monoclinic ordered CBr0.5I0.5 (C2/c) by r2SCAN+D3(BJ) -> mean first-shell distance at the I site 2.093 Å